DFT results

WC run on cubic NiP2 (Pa-3) (remark: doubtful: it includes the strain energy of another functional's geometry) finished: enthalpy of formation = -0.48 eV atom⁻¹ [experiment: NiP2 (C2/c): formation enthalpy -40 kcal/mol (298 K)]
WC run on Sr3Mg2Cu2As4 (P-3m1) (remark: doubtful: it includes the strain energy of another functional's geometry) finished: enthalpy of formation = -0.93 eV atom⁻¹
DFT-HSE06 run on LaCuAuSn2 (I-4m2) finished: enthalpy of formation = -0.59 eV atom⁻¹
PET-MAD-S 1.6 (machine-learned potential) run on Cu2GeTe3 (Immm) finished: enthalpy of formation = 0.05 eV atom⁻¹ [experiment: Cu2GeTe3 (phase not stated): formation enthalpy -92 kJ/mol (298 K, EMF)]
r²SCAN+rVV10 run on H2Pb2O3 (P-3m1) finished: enthalpy of formation = -1.06 eV atom⁻¹
DFT (LDA) run on CdPb2SnTe3S (Pm) (remark: doubtful: it includes the strain energy of another functional's geometry) finished: enthalpy of formation = -0.32 eV atom⁻¹
DFT-r2SCAN run on Hf8GaN4 (I4/m) (remark: doubtful) finished: enthalpy of formation = -1.26 eV atom⁻¹
SevenNet-l3i5 (machine-learned potential) run on FeCdGa5 (Ama2) finished: enthalpy of formation = -0.06 eV atom⁻¹
DFT-HSE06 run on RhAuCu4 (Pmmm) (remark: doubtful: it includes the strain energy of another functional's geometry) finished: enthalpy of formation = 0.02 eV atom⁻¹
MACE-MPA-0 (machine-learned potential) run on Cu3NO3Se (R3c) finished: enthalpy of formation = -0.18 eV atom⁻¹
DFT-HSE06 run on Ga5InP4Sb2 (P3m1) (remark: doubtful: it includes the strain energy of another functional's geometry) finished: enthalpy of formation = -0.31 eV atom⁻¹
PET-OMAD-S (machine-learned potential) run on NbMoAgAl5 (Pmm2) finished: enthalpy of formation = -0.27 eV atom⁻¹